With PBEsol, we obtain for hexagonal CsLiSe₂ in P6₃/mmc an electron effective mass of 0.52 electron masses.